Calculated properties

MgV$_6$As$_3$P [P$\bar{6}$m2] was studied in PBE, where its cell volume per atom equals 15 Å³ per atom.

BaSrZr$_2$O$_6$ [Imm2] was studied in PET-OMat-S (machine-learned potential), where its cell volume per atom equals 15 Å³ per atom.

Within GFN1-xTB (tight binding), NaAg$_3$I$_4$ [P$\bar{4}$3m] ((001) in-plane biaxial strain of -1.5%) is found to have a cell volume per atom of 37 Å³ per atom.

HfGeSiO6 [P2] was studied in PBE, where its cell volume per atom equals 19 Å³ per atom.